Calculated properties

formula & space group & case & functional & remark & result \\
\hline
VNbCN & R3m & biaxial ε$_∥$ = -0.8%, (0001) plane & MACE-MPA-0 (machine-learned potential) & - & energy relative to the unstrained cell 1.595 meV/atom; mean in-plane stress, positive in tension -3.186 GPa \\
RuNi$_3$Ge$_3$Si & Pm & +2.4% (001) biaxial strain, out-of-plane dimension fixed & SevenNet-0 (machine-learned potential) & doubtful: it relaxed to a cell whose proportions differ from the given one's by over 8% & energy relative to the unstrained cell 14.96 meV/atom; mean in-plane stress, positive in tension 6.821 GPa \\
beta-GaS & P63/mmc & +3% biaxial strain in the (0001) plane & PBEsol+D3(BJ) & - & energy relative to the unstrained cell 14.96 meV/atom; mean in-plane stress, positive in tension 3.837 GPa \\
CdZn4S5 & R3m & +2.4% biaxial strain in the (10-10) plane & MACE-MPA-0 (machine-learned potential) & - & energy relative to the unstrained cell 8.548 meV/atom; mean in-plane stress, positive in tension 2.628 GPa \\
CoAuNi$_2$Si$_4$ & Pm & biaxial ε$_∥$ = -3%, (001) plane & DFT (PBEsol) & doubtful & energy relative to the unstrained cell 21.41 meV/atom \\
In$_4$P$_2$AsSb & Pmm2 & under uniaxial strain of +2.25% in the [010] direction, other dimensions fixed & GFN1-xTB (tight binding) & - & energy relative to the unstrained cell 3.747 meV/atom; uniaxial stress, positive in tension 1.863 GPa \\
TiSnS$_4$ & Pc & biaxial ε$_∥$ = +2.4%, (001) plane & DFT (PBEsol) & - & energy relative to the unstrained cell 4.822 meV/atom; mean in-plane stress, positive in tension 1.507 GPa \\
Ba$_2$ZrTiO$_6$ & Fm-3m & biaxial ε$_∥$ = +1.5%, (001) plane & rigid-ion Morse (force field) & - & energy relative to the unstrained cell 4.938 meV/atom; mean in-plane stress, positive in tension 3.737 GPa \\